Calculated properties

Calculations on Au2Nb3 in I4/mmm (at 3 GPa) with HSEsol yield an electronic DOS in a window of about ±0.2 eV centered on the Fermi energy of 0.579 states/eV per atom.